DFT results

According to LDA, a neutral B interstitial ($\mathrm{B_{i}}$) in Ni$_5$Si (Pmmn) (24-atom cell, Ni-rich) (remark: doubtful: it includes the strain energy of another functional's geometry) has an E$_{form}$ of -0.17 eV.

According to r²SCAN, In$_2$AlGa$_2$As$_4$Sb (Cm) has a harmonic average of the effective mass of holes over crystal directions of 0.102 m_e and a mixing enthalpy with respect to Imm2 In$_2$Ga$_3$As$_4$Sb and Imm2 In$_2$Al$_3$As$_4$Sb of -2.34 meV per atom.

According to N12, Ba$_3$ScO (Pm$\bar{3}$m) has a volume per atom of 34.2 Å^3/atom.

According to OFR2, a neutral O interstitial ($\mathrm{O_{i}}$) in InAl$_5$P$_2$Sb$_4$ (P1) (36-atom cell, from the pure elements) (remark: doubtful: it includes the strain energy of another functional's geometry) has an E$_{form}$ of -2.68 eV.

At the HSE12 level, the (11$\bar{2}$0) Mo$_2$GaC surface (R3m) (7.5 Å film) shows a density of states within about 0.2 eV of the Fermi energy of 0.397 states/eV per atom.

According to GAM, a neutral Y vacancy (VY) in CaYZn$_4$ (Immm) (24-atom cell, from the pure elements) (remark: doubtful: it includes the strain energy of another functional's geometry) has an E$_{form}$ of 2.47 eV.

At the HSE06+D3(BJ) level, a sheet of WMo4S10 (Cm) (1 layer) (remark: doubtful: it includes the strain energy of another functional's geometry) shows a formation enthalpy of -0.92 eV per atom.

At the optB88-vdW level, In substituting for Zn in BaPtZn (P63/mmc) (1 in 12) (remark: doubtful: it includes the strain energy of another functional's geometry) shows a substitutional energy of 0.34 eV.

According to r²SCAN, Er substituting for Sr in SrSiO3 (Pm-3m) (1 in 8) (remark: doubtful) has a total magnetization of the cell of 2.52 Bohr magnetons and a largest local spin magnetic moment μ$_{spin}$ of 2.461 Bohr magnetons.

At the PBEsol level, Cd$_{12}$Zn$_4$S$_4$AsSe$_{11}$ (P3m1) (remark: doubtful: the moment doesn't fit the electron count, so bands are partly filled on this k-mesh) shows a largest local spin magnetic moment μ$_{spin}$ of 0.159 Bohr magnetons.

At the PBEsol level, a neutral Sn vacancy in SrPd2SnAs (P4/nmm) (30-atom cell) (remark: doubtful: it relaxed to a cell whose proportions differ from the given one's by over 8%) shows a density of states within about 0.4 eV of the Fermi energy of 0.457 states/eV per atom.

According to r2SCAN+rVV10, Sc$_2$Mn$_3$Cd$_4$ (Fmmm) has a total magnetic moment per atom of 1.15 μB per atom.

According to PBEsol+SOC, a neutral Sn vacancy in SnSi2N4 (Cc) (28-atom cell) has a total magnetization of the cell of 3.999 Bohr magnetons, a largest local spin magnetic moment μ$_{spin}$ of 0.550 Bohr magnetons and a max. abs. orbital moment on a single atom of 0.003 Bohr magnetons.

At the v2-sregTM level, a (110) film of Fe$_2$PtAu (about 8 Å thick) shows a calculated band gap E$_g$ of 0.00 eV.

At the r2SCAN+SOC level, the (010) surface of La2AlSi (Amm2) (11.2 Å film) shows a surface energy σ of 1.17 J m-2.

At the HSE06 level, the (10$\bar{1}$0) hexagonal GdPdAl surface (12.4 Å film) shows a density of states within about 0.2 eV of the Fermi energy of 0.552 states/eV per atom, a spin polarization near the Fermi level of 16.59 % and a largest local spin magnetic moment μ$_{spin}$ of 7.194 Bohr magnetons.

At the PBEsol+DMFT level, I incorporated on the Te sublattice (ITe) in palladium ditelluride (PdTe$_2$) (P$\bar{3}$m1) (8.33% I) shows a max. long-lived d moment (PM state) of 0.042 Bohr magnetons and a maximum instantaneous local moment of a d shell of 0.821 Bohr magnetons.

According to PBEsol, La2Pd6Al (P-3m1) has a formation enthalpy of -0.84 eV per atom.

At the PET-MAD-S 1.6 (machine-learned potential) level, LaSc$_2$Ga$_4$ (Immm) shows a frequency of the lowest Γ-point optical mode (negative values denote imaginary frequencies) of 81.63 cm^-1.

According to PET-OMAD-S (machine-learned potential), a neutral P interstitial ($\mathrm{P_{i}}$) in BaPdP (P2$_1$3) (24-atom cell, from the pure elements) has an E$_{form}$ of 1.21 eV.

According to r²SCAN, the (110) surface of ScHfAu4 (P4/mmm) (7.5 Å film) has a calculated band gap E$_g$ of 0.00 eV.

At the MACE-MPA-0 (machine-learned potential) level, a neutral Rb interstitial in Rb2NiBr4Cl2 (I4/mmm) (36-atom cell, from the pure elements) shows an E$_{form}$ of -2.18 eV.

At the r2SCAN0 level, Ca incorporated on the Sr sublattice (CaSr) (site 2 of 2) in Sr$_8$AuAs$_5$ (I$\bar{4}$) (1 in 16) shows a calculated largest gap near E$_F$ of 2.313 eV and a calculated occupied-unoccupied gap of 2.313 eV.

At the PET-OMat-S (machine-learned potential) level, the (010) K$_2$CdO$_2$ surface (Pbcn) (6.1 Å film) shows a surface energy σ of 0.60 J m-2.